compound  system  theory  remark  emission bandwidth at 0 K for electron capture by a center of charge 0 [eV]
low quartz (SiO$_{2}$)  P on the Si site next to a vacancy on the Si sublattice, net spin moment: 1 μB for charge 0, 0 μB for charge -1, metastable defect configuration for charge 0  HISS  such values missed their lab check  0.86